amorphous InGaZnO4 of low density (4.75 g/cm³), In atom (bonded to 5 O at 2.05 to 2.26 Å), defect-free, quenched sample 1; r2SCAN with semicore states (remark: such values missed their lab check, which had only other elements; a learned potential made the glass); ¹¹⁵In NMR quadrupolar coupling parameter C_Q 443 MHz
amorphous In-Ga-Zn oxide (In:Ga:Zn = 4:2:3), In atom (bonded to 5 O; 3.96 Å from the defect) at an O vacancy (charge +2; the missing O was bonded to 1 In, 1 Ga and 1 Zn; nearest metals Zn at 2.1 Å, Ga at 2.4 Å, In at 2.5 Å, In at 3.0 Å and Zn at 3.0 Å); r²SCAN (remark: such values missed their lab check, which had only other elements; a learned potential made the glass); ¹¹⁵In NMR quadrupolar coupling parameter C_Q -226 MHz; quadrupole asymmetry parameter η 0.33
am-In2O3, In atom (bonded to 4 O; to 5 O without the defect; 3.29 Å from the defect) at interstitial H (charge +1; as a hydroxyl; nearest metals In at 2.7 Å, In at 2.8 Å, In at 3.1 Å, In at 3.2 Å and In at 3.2 Å); LAK on r2SCAN geometries (remark: such values missed their lab check, which had only other elements; a learned potential made the glass; includes a lasting rearrangement of the glass); ¹¹⁵In NMR quadrupolar coupling parameter C_Q -227 MHz
amorphous In-Ga-Zn oxide (In:Ga:Zn = 4:1:1), In atom (bonded to 6 O and 1 H; to 6 O without the defect; 2.05 Å from the defect) at interstitial H (charge -1; as H on metal; nearest metals In at 1.7 Å, In at 2.1 Å, In at 3.1 Å, Ga at 3.2 Å and Ga at 3.4 Å); LAK on r2SCAN geometries (remark: such values missed their lab check, which had only other elements; a learned potential made the glass; usually not the lowest form at this charge); ¹¹⁵In NMR quadrupolar coupling parameter C_Q -193 MHz